Simulation summary

According to HSE06, rhombohedral Pb3S3SeZn (space group R3m, no. 160) has a computed bandgap energy of 0.56 eV. At the PET-OMAD-S (machine-learned potential) level, trigonal Ag2Rh3Sb (space group P-3m1, no. 164) (+2.4% biaxial strain in the (0001) plane) shows a total energy per atom referenced to zero strain of 18.07 meV atom⁻¹ and a direction-averaged in-plane stress σ_ip (positive for tension) of 7.534 GPa. At the MACE-MPA-0 (machine-learned potential) level, monoclinic ORb2Se2Zn2 (space group C2/m, no. 12) shows a shear modulus (VRH average) of 15.29 GPa, a Hill-averaged Young's modulus of 38.40 GPa, a highest Γ-point phonon frequency of the simulation cell of 586.6 cm-1, a ν_H of 0.256, a polycrystalline longitudinal sound velocity of 3.212 km s⁻¹ and a transverse elastic wave velocity in the polycrystal of 1.839 km s⁻¹. According to mBJ, rhombohedral AsCdLuS (space group R3m, no. 160) has an electron band mass of 0.29 m₀. At the PET-OMAD-S (machine-learned potential) level, orthorhombic Ir2Ru (space group Immm, no. 71) (remark: without LO-TO splitting) shows an ω_max(Γ) of 175 cm-1. At the r2SCAN level, K2H6PbO6 (space group R-3) shows a lowest zone-center optical phonon frequency (negative if imaginary) of 96.77 cm-1, an orientationally averaged electronic relative permittivity ε_r,∞ of 2.906 and a mean long-wavelength refractive index of 1.705. According to HSE06, WRhNi4 (space group F-43m) has a mean atomic volume of 11.5 Å³/atom. According to GFN1-xTB (tight binding), tetragonal AsGa3P2 (space group I-4m2, no. 119) (-3% biaxial strain in the (001) plane) has a total energy per atom referenced to zero strain of 13.85 meV atom⁻¹ and a direction-averaged in-plane stress σ_ip (positive for tension) of -3.357 GPa.